DFT results

NiV2O6 (C2/c) by r2SCAN+U -> hole mass (at 20° from the normal to the bc plane) 5.5 m_e, hole mass (along b) 5.9 m_e, hole mass (at 20° from c) 8.8 m_e
In4AsP3 (Amm2) by r2SCAN+rVV10 -> hole mass (along a) 0.32 m_e, hole mass (along c) 0.48 m_e, hole mass (along b) 0.72 m_e
rubidium tin oxide Rb4SnO4 (P-1) by r2SCAN -> hole mass (at 12° from [110]) 4.0 m_e, hole mass (at 11° from [1−11]) 6.9 m_e, hole mass (at 21° from [10−1]) 19 m_e
Ba5Co5O13F (Cc) by r2SCAN+U -> hole mass (along b) 9.4 m_e, hole mass (along a) 20 m_e
intermetallic RuAl3 (P42/mnm) by r2SCAN -> hole mass (in the ab plane) 0.92 m_e, hole mass (along c) 0.28 m_e
Al2SbAs (I-42d) by r2SCAN+rVV10 -> hole mass (in the ab plane) 0.50 m_e, hole mass (along c) 0.46 m_e
cesium vanadium bromide Cs3VBr6 (R-3c) by r2SCAN+U+rVV10 -> hole mass (in the ab plane) 10 m_e, hole mass (along c) 30 m_e
W3MoTe2Se6 (P-6m2) by r2SCAN+rVV10 -> hole mass (in the ab plane) 0.60 m_e
palladium zirconium fluoride PdZrF6 (R-3) by r2SCAN -> hole mass (in the ab plane) 14 m_e, hole mass (along c) 11 m_e
zirconium vanadium oxide ZrV3O9 (Cc) by r2SCAN+U -> hole mass (at 3° from [10−1]) 7.0 m_e, hole mass (along b) 7.9 m_e, hole mass (at 19° from [101]) 9.4 m_e
barium magnesium fluoride Ba2Mg7F18 (P-1) by r2SCAN -> hole mass (at 9° from [110]) 18 m_e, hole mass (at 19° from [1−10]) 35 m_e
lanthanum silver zinc arsenide LaAgZnAs2 (P3m1) by r2SCAN -> hole mass (in the ab plane) 0.24 m_e, hole mass (along c) 0.65 m_e